Simulation summary

According to r2SCAN, InAl6Sb3As4 (space group C2/m) (at 4 GPa) has a distance from Al to its farthest first-shell neighbor of 2.957 Å and a (V − V_0)/V_0 of -4.775 %.